Computed values

r2SCAN gives ScZrPt in Pnma, No. 62 a computed band gap of 0.00 eV.
r²SCAN+U ΔSCF, scaled to measurement predicts that LiSrGaN₂ in C2/m, No. 12 (site: Sr2) has an energy of Ce³⁺'s lowest 4f-5d absorption of 2.30 eV and an energy of Ce³⁺'s 5d-4f emission of 2.05 eV.
r²SCAN+rVV10 gives the (011) surface of Ag2ZnIn2S5 in C2221 a surface energy of 0.57 J/m2.
r2SCAN gives the (112) facet of SrCu₂Sb₂ in P4/nmm, No. 129 an adsorption energy of O by r2SCAN of 0.55 eV, an adsorption energy of OOH by r2SCAN of 2.49 eV and an adsorption energy of O less that of OOH by r2SCAN of -1.94 eV.
r²SCAN+rVV10 gives titanium(IV) carbonate (Ti(CO₃)₂) in P2₁/c, No. 14 a computed least direct gap of 2.49 eV.
r2SCAN predicts that CaFe₅As₃ in P2₁/m, No. 11 has a formation energy of -0.32 eV/atom.
r²SCAN+rVV10, for its lowest face gives Sb4Te2SeS3 in Pmc21 a surface energy of 0.24 J/m².
r²SCAN+rVV10 gives TlSbSeS in P-1 a formation energy of -0.39 eV/atom.
RPBE predicts that the (001) facet of ScSbS₃ in P2₁/m, No. 11 has an adsorption energy of H by RPBE of 1.11 eV.
r2SCAN predicts that wolframite-type scandium tantalate has a density of 6.89 g/cm³ and a cohesive energy of 7.37 eV/atom.
r²SCAN+rVV10 predicts that interstitial fluorine in wurtzite magnesium telluride in P6₃mc, No. 186 (remark: may include the filling of a band, with the framework broken) has a binding energy of one added F atom of 2.79 eV.
r2SCAN gives Ni3Zn in I4/mmm a formation energy of -0.11 eV/atom.
r2SCAN predicts that YSeF in P63/mmc has a magnetic moment of 0.00 μB/atom.
HSE06 gives La₂CuInSe₅ in Pnma, No. 62 a formation energy of -1.52 eV/atom.
r2SCAN predicts that the (012) facet of K₂AgVS₄ in Fddd, No. 70 has a surface energy of 0.21 J/m2.
r2SCAN gives the (332) facet of Sc₄C₃ in I4̄3d, No. 220 (remark: may be polar) a surface energy of 2.10 J/m2.